Simulation summary

1. rock salt aluminum nitride, biaxially strained by -1.6% in the (111) plane: MEAM (force field) lowest Γ-point phonon frequency excluding acoustic modes (imaginary reported as negative) 479.3 cm-1
2. Sn4CdS5 [I-4m2]: DFT (PBEsol) lowest Γ-point phonon frequency excluding acoustic modes (imaginary reported as negative) -83.36 cm-1
3. MnW2Si [Fm-3m]: DFT (PBEsol) (remark: not the ground state) lowest Γ-point phonon frequency excluding acoustic modes (imaginary reported as negative) 148.4 cm-1
4. N<sub>4</sub>SnZr<sub>2</sub> [#74]: PET-MAD-S 1.6 (machine-learned potential) lowest Γ-point phonon frequency excluding acoustic modes (imaginary reported as negative) 90.32 cm-1
5. AgNi2Sn [Pmm2]: MACE-MPA-0 (machine-learned potential) lowest Γ-point phonon frequency excluding acoustic modes (imaginary reported as negative) 68.79 cm-1
6. AlB2-type zirconium diboride [#191], uniaxially strained by +1.2% along [11-20]: PET-OMat-S (machine-learned potential) lowest Γ-point phonon frequency excluding acoustic modes (imaginary reported as negative) 441.2 cm-1
7. RbBa2PCl2 [P-6m2], on the lattice of CsBa2PCl2: DFT (PBE) lowest Γ-point phonon frequency excluding acoustic modes (imaginary reported as negative) 25.51 cm-1
8. LaSi2 [P6/mmm]: PET-OMat-S (machine-learned potential) lowest Γ-point phonon frequency excluding acoustic modes (imaginary reported as negative) 99.66 cm-1
9. zirconium nitride (ZrN) [#194], biaxially strained by -1.5% in the (11-20) plane: DFT (r2SCAN) lowest Γ-point phonon frequency excluding acoustic modes (imaginary reported as negative) 184.1 cm-1
10. AlB<sub>2</sub>Ga<sub>2</sub>N<sub>5</sub> [#44], biaxially strained by -1.2% in the (001) plane: rVV10 lowest Γ-point phonon frequency excluding acoustic modes (imaginary reported as negative) 148.8 cm-1
11. wurtzite indium nitride [#186]: DFT (PBE) lowest Γ-point phonon frequency excluding acoustic modes (imaginary reported as negative) 83.84 cm-1
12. ZnSiBi2 [P3m1]: PET-MAD-S 1.6 (machine-learned potential) lowest Γ-point phonon frequency excluding acoustic modes (imaginary reported as negative) 36.57 cm-1
13. CoRh [#187], biaxially strained by +2% in the (0001) plane: PET-OMat-S (machine-learned potential) lowest Γ-point phonon frequency excluding acoustic modes (imaginary reported as negative) 161.1 cm-1
14. In<sub>2</sub>SSe [#187]: PET-OMAD-S+D3(BJ) (machine-learned potential) lowest Γ-point phonon frequency excluding acoustic modes (imaginary reported as negative) 22.83 cm-1
15. TiSiO4 [P2]: rigid-ion Morse (force field) lowest Γ-point phonon frequency excluding acoustic modes (imaginary reported as negative) -63.75 cm-1
16. GeSn [#51], +0.75% [100]/[010] shear strain: PBE+D3(BJ) lowest Γ-point phonon frequency excluding acoustic modes (imaginary reported as negative) 44.68 cm-1
17. Ruddlesden-Popper strontium orthostannate [#139], biaxially strained by +2.4% in the (100) plane: rigid-ion Morse (force field) lowest Γ-point phonon frequency excluding acoustic modes (imaginary reported as negative) 81.71 cm-1
18. AlVO2Se2 [Cmmm]: PET-OMat-S (machine-learned potential) lowest Γ-point phonon frequency excluding acoustic modes (imaginary reported as negative) -85.80 cm-1
19. cubic scandium nitride, +0.75% [001]/[110] shear strain: DFT (PBE) lowest Γ-point phonon frequency excluding acoustic modes (imaginary reported as negative) 282.9 cm-1
20. MoO<sub>6</sub>W [#4]: PET-OMAD-S (machine-learned potential) lowest Γ-point phonon frequency excluding acoustic modes (imaginary reported as negative) 62.36 cm-1
21. IPZr, sheet, strained +2% along both in-plane axes: DFT (PBEsol) lowest Γ-point phonon frequency excluding acoustic modes (imaginary reported as negative) 87.24 cm-1
22. wurtzite aluminum arsenide [#186], biaxially strained by -1% in the (10-10) plane: GFN1-xTB (tight binding) lowest Γ-point phonon frequency excluding acoustic modes (imaginary reported as negative) 32.29 cm-1
23. magnesium orthosilicate (Mg<sub>2</sub>SiO<sub>4</sub>) [#164], uniaxially strained by +2% along [0001]: MACE-MPA-0 (machine-learned potential) lowest Γ-point phonon frequency excluding acoustic modes (imaginary reported as negative) 132.6 cm-1
24. GaInN<sub>2</sub> [#156]: DFT (PBEsol) lowest Γ-point phonon frequency excluding acoustic modes (imaginary reported as negative) 104.5 cm-1
25. InLu<sub>3</sub>S<sub>4</sub> [#221]: DFT (PBE) lowest Γ-point phonon frequency excluding acoustic modes (imaginary reported as negative) 41.80 cm-1
26. delafossite CuO<sub>2</sub>Y [#166], uniaxially strained by +1% along [0001]: DFT (PBE) lowest Γ-point phonon frequency excluding acoustic modes (imaginary reported as negative) 121.2 cm-1
27. As<sub>3</sub>Ga<sub>4</sub>In<sub>3</sub>Sb<sub>4</sub> [#160]: MACE-MPA-0+D3(BJ) (machine-learned potential) lowest Γ-point phonon frequency excluding acoustic modes (imaginary reported as negative) 21.76 cm-1
28. Ge<sub>2</sub>S<sub>3</sub>Sn [#156]: DFT (PBEsol) lowest Γ-point phonon frequency excluding acoustic modes (imaginary reported as negative) 49.73 cm-1
29. COW<sub>2</sub> [#9]: DFT (PBE) lowest Γ-point phonon frequency excluding acoustic modes (imaginary reported as negative) -88.70 cm-1
30. Al<sub>4</sub>Ni<sub>3</sub>Pt [#146]: DFT (PBEsol) lowest Γ-point phonon frequency excluding acoustic modes (imaginary reported as negative) 135.1 cm-1
31. KLuO<sub>6</sub>Ti<sub>2</sub> [#38]: MACE-MPA-0 (machine-learned potential) lowest Γ-point phonon frequency excluding acoustic modes (imaginary reported as negative) 30.92 cm-1
32. rutile-type vanadium(II) fluoride, biaxially strained by -1% in the (001) plane: MACE-MPA-0 (machine-learned potential) lowest Γ-point phonon frequency excluding acoustic modes (imaginary reported as negative) 54.90 cm-1